First-principles data

According to TASK, ZnSrO2 in P3121, trigonal has a theoretical excess of the least direct gap over the band gap in TASK of 0.01 eV.
According to TASK, CaBa2O3 in P-3m1, trigonal has a theoretical excess of the least direct gap over the band gap in TASK of 0.13 eV.
According to TASK, AlCa3As3 in Pnma, orthorhombic has a theoretical excess of the least direct gap over the band gap in TASK of 0.00 eV.